Task: estimate the HSE result for rubidium tetrachloropalladate(II) (Rb2PdCl4) [P4/mmm, tetragonal].
Answer: calculated bandgap energy 3.24 eV

Q: What does DD-r2SCANH with spin-orbit coupling give for RbLiCu2Br4 [I222, orthorhombic]?
A: The calculated bandgap energy is 4.79 eV.